Calculated properties

With LAK on r2SCAN geometries, we obtain for an O atom (bonded to 1 In and 3 Zn; 2.47 Å from the defect) at interstitial H (charge -1; as H on metal; nearest metals Zn at 1.6 Å, Zn at 1.8 Å, Zn at 1.8 Å, Zn at 2.5 Å and Zn at 3.3 Å) in amorphous In-Zn-O with In:Zn = 1:3 (remark: such values missed their lab check; a learned potential made the glass; usually not the lowest form at this charge) a nuclear quadrupole coupling constant C_Q of ¹⁷O of 1.63 MHz.

With r²SCAN, we obtain for an O atom (bonded to 3 In and 1 Zn; 2.61 Å from the defect) at an O vacancy holding one H (charge +1; as H on metal; the missing O was bonded to 2 In and 1 Ga; nearest metals Ga at 1.9 Å, In at 2.3 Å, In at 2.6 Å, Zn at 2.8 Å and In at 3.1 Å) in amorphous InGaZnO4 (cooled at 270 K/ps) (remark: such values missed their lab check; a learned potential made the glass; the sign means little, as η is near 1) a nuclear quadrupole coupling constant C_Q of ¹⁷O of -2.59 MHz and an EFG asymmetry parameter η of 0.94.

With HSE06 on r2SCAN geometries, we obtain for an O atom (bonded to 4 Ga; to 3 Ga without the defect; 2.97 Å from the defect) at interstitial H (charge -1; as a hydroxyl; nearest metals Ga at 2.6 Å, Ga at 2.6 Å, Ga at 2.8 Å, Ga at 2.9 Å and Ga at 3.1 Å) in amorphous Ga2O3 (remark: such values missed their lab check; a learned potential made the glass; metals trap two of the electrons, and in HSE06 such forms are almost never as stable as charge +1; includes a lasting rearrangement of the glass) a nuclear quadrupole coupling constant C_Q of ¹⁷O of 2.95 MHz.

With LAK on r2SCAN geometries, we obtain for an O atom (bonded to 1 In and 2 Ga; 3.20 Å from the defect) at an O vacancy holding two H (charge 0; as two H on metals; the missing O was bonded to 1 In and 2 Ga; nearest metals Ga at 1.9 Å, Ga at 2.0 Å, In at 2.2 Å, In at 3.5 Å and Ga at 3.7 Å) in amorphous In-Ga-O with In:Ga = 1:1 (remark: such values missed their lab check; a learned potential made the glass) a nuclear quadrupole coupling constant C_Q of ¹⁷O of 4.59 MHz.

Calculations on an O atom (bonded to 2 Ga and 1 Zn at 1.84 to 1.95 Å) in amorphous In-Ga-Zn-O (In:Ga:Zn = 1:3:6) (melt-quench model no. 2, without defects) with r²SCAN (remark: such values missed their lab check; a learned potential made the glass) yield a nuclear quadrupole coupling constant C_Q of ¹⁷O of 4.78 MHz and an EFG asymmetry parameter η of 0.34.

With r²SCAN, we obtain for an O atom (bonded to 1 Ga and 3 Zn; 3.98 Å from the defect) at interstitial H (charge -1; as H on metal; nearest metals Zn at 1.7 Å, Zn at 1.8 Å, Zn at 1.9 Å, In at 3.3 Å and In at 3.3 Å) in amorphous In-Ga-Zn-O (In:Ga:Zn = 5:1:3) (remark: such values missed their lab check; a learned potential made the glass; usually not the lowest form at this charge) a nuclear quadrupole coupling constant C_Q of ¹⁷O of 1.98 MHz and an EFG asymmetry parameter η of 0.83.

Calculations on an O atom (bonded to 2 In and 1 Ga; 2.48 Å from the defect) at interstitial H (charge -1; as H on metal; nearest metals In at 1.8 Å, In at 2.1 Å, Zn at 2.5 Å, Ga at 2.5 Å and Zn at 3.2 Å) in amorphous In-Ga-Zn-O (In:Ga:Zn = 4:2:3) with LAK on r2SCAN geometries (remark: such values missed their lab check; a learned potential made the glass; usually not the lowest form at this charge) yield a nuclear quadrupole coupling constant C_Q of ¹⁷O of 4.41 MHz.

Calculations on an O atom (bonded to 2 In and 1 Zn at 1.90 to 2.07 Å) in amorphous In-Ga-Zn-O (In:Ga:Zn = 1:1:4) (melt-quench model no. 2, without defects) with r²SCAN (remark: such values missed their lab check; a learned potential made the glass) yield a nuclear quadrupole coupling constant C_Q of ¹⁷O of 4.51 MHz and an EFG asymmetry parameter η of 0.29.